Calculated properties

rutile-type silica by MACE-MPA-0+D3(BJ) (machine-learned potential) -> energy relative to the P6222 structure 88.72 meV/atom